Simulation summary

Calculations on P_As (site 2 of 5) in BeAs2 in C2/c (substituted fraction x = 1/16) with DFT (PBEsol) yield a substitution energy E_sub of -0.16 eV.

With DFT (r2SCAN), we obtain for Ni substituting for Al (site 2 of 3) in La2PtPd3Al4 in P-4m2 (1 in 16) a DOS within ~0.4 eV of EF of 0.678 states/eV per atom.

With DFT (PBEsol), we obtain for AgCu3In in P-1 a unit-cell parameter a of 4.826 Å, a b lattice parameter of 4.954 Å, a lattice constant c of 6.697 Å, a density ρ of 9.466 g/cm3, an average nearest-neighbor distance ⟨dNN⟩ of 2.553 Å and a min. internuclear distance of 2.413 Å.

Calculations on BiSbSe3 in Cm with rev-vdW-DF2 yield an E_f of -0.32 eV atom⁻¹.

Calculations on a (111)-oriented film of Mg8SiSn3 (ca. 12 Å thick) with DFT (r2SCAN) yield an electron affinity (EA) of 2.82 eV.

With HSE12, we obtain for the (010) surface of In2Al3PAs4 in Cm (6.1 Å film) a VBM depth below vacuum of 5.83 eV.

Calculations on the Nb4B2SnS(11-20) surface in P-6m2 (6.6 Å thick layer) with PET-MAD-S 1.6 (machine-learned potential) yield a surface energy of 2.52 J/m2.

Calculations on neutral Pb_Li in CsCl-type LiPb (32-atom simulation cell, Pb-rich chemical potentials) with hybrid DFT (HSE06) (remark: doubtful: it includes the strain energy of another functional's geometry) yield a defect formation enthalpy ΔHf of 0.63 eV.

Calculations on MoCoGe4 in Pmc2_1 with r²SCAN+rVV10 yield a DOS within ~0.4 eV of EF of 0.375 states/eV per atom.

With hybrid DFT (HSE06), we obtain for Ta_Hf (site 1 of 2) in Hf2InTe4 in P2/m (substituted fraction x = 1/8) a DOS within ~0.4 eV of EF of 0.282 states/eV per atom.

With DFT (PBEsol), we obtain for Rb2CaZn2Se2S2 in Cm a bulk elastic modulus of 29 GPa.

With DFT (PBEsol), we obtain for the Ca2CdAsBi(100) surface in Cmc2_1 (8.9 Å thick layer) an electron affinity (EA) of 3.50 eV.

Calculations on neutral V_La (9-fold site) in La8Ge5Te in I-4 (28-atom supercell) with DFT (r2SCAN) yield a mean outward relaxation of the nearest neighbours around the defect of -0.008 Å and a largest displacement of a host atom of 0.459 Å.

With DFT (r2SCAN), we obtain for BeZnTe2 in Pna2_1 an average volume per atom of 25.4 Å3/atom.

Calculations on the (110) surface of Ti4NO in I41md (12.3 Å film) with vdW-DF3-opt1 yield a DOS within ~0.2 eV of EF of 1.084 states/eV per atom.

With DFT (r2SCAN), we obtain for the (010) surface of NaNiO2 in P21/c (6.0 Å film) an electron affinity (EA) of 3.48 eV.